DFT results

Formula; System; Functional; Remark; Result
fluorinated monoclinic HfO2(001), with 7.6 bridging F per nm², then modified (added HF: 5.7 per nm²); recoil ejection of H2O from the surface, one run with H₂O recoiling as a unit at an initial 1.552 eV along the outward normal, bound to the surface by 1 O–Hf bond, its O starting 0.31 Å below the uppermost atom, 1.06 nm² supercell at 0 K; r2SCAN molecular dynamics; may be off, as the trajectory didn't conserve energy well; "ΔE_pot at 13.3 fs 0.40 eV; ΔE_pot at 29.8 fs 0.78 eV; ΔE_pot at 50.8 fs 0.93 eV; ΔE_pot at 73.3 fs 0.97 eV; ΔE_pot at 100.3 fs 1.03 eV; ΔE_pot at 130.3 fs 1.17 eV"
rearranged form of fluorinated wurtzite ZnO(10-10), with F; recoil ejection of O from the surface, kick along the outward normal to the O atom, which has 4 O-Zn bonds to the surface and lies 1.75 Å below the highest atom, 1.34 nm² cell at 0 K, one trajectory after a recoil of 7.915 eV; r2SCAN molecular dynamics; -; "ΔE_pot at 5.63 fs 1.05 eV; ΔE_pot at 11.93 fs 2.97 eV; ΔE_pot at 18.26 fs 4.69 eV; ΔE_pot at 27.92 fs 5.71 eV; ΔE_pot at 40.06 fs 6.44 eV; ΔE_pot at 55.95 fs 6.78 eV"
(111) face of copper, initially clean, with 9.1 Cl per nm² added; one impact of a neutral 35 eV Ar atom, 0° incidence, aimed 0.1 Å from the midpoint of the widest opening between the uppermost atoms, line of flight 0.09 Å from a Cu atom lying 0.5 Å beneath the top and 1.39 Å from another Cu atom lying 2.5 Å beneath the top, T_slab = 0 K, depths below the topmost host atom (negative above); r2SCAN molecular dynamics; one trajectory, not a mean; "ΔE_pot at 157.1 fs 14.12 eV; ΔE_pot at 518.8 fs 6.49 eV"
bare Mo(110) slab; one impact of a neutral 75 eV Ar atom, θ_i = 0° from the normal, aim point 0.1 Å off the center of the widest top-layer gap, impact parameter b = 1.56 Å (top Mo) and 1.72 Å (top Mo), T_slab = 0 K, depth = 0 at the topmost host atom, positive downward; r2SCAN molecular dynamics; one trajectory, not a mean; "ΔE_pot at 0.7 fs -0.03 eV; ΔE_pot at 4.1 fs 0.04 eV; ΔE_pot at 7.5 fs 0.40 eV; ΔE_pot at 10.9 fs 1.59 eV; ΔE_pot at 14.4 fs 5.51 eV; ΔE_pot at 18.1 fs 16.07 eV"
α-cristobalite SiO₂(101) (4.9 F/nm²) with 3.7 HF/nm² added; recoil ejection of SiF2(OH) from the surface, one run with SiF₂(OH) recoiling as a unit at an initial 13.49 eV along the outward normal, bound to the surface by 1 Si–O bond, its Si starting 1.03 Å below the uppermost atom, 1.63 nm² supercell at 0 K; r2SCAN molecular dynamics; -; "ΔE_pot at 10.3 fs 1.89 eV; ΔE_pot at 20.8 fs 3.71 eV; ΔE_pot at 32.06 fs 5.54 eV; ΔE_pot at 46.43 fs 7.75 eV; ΔE_pot at 65.93 fs 9.70 eV; ΔE_pot at 91.43 fs 10.71 eV"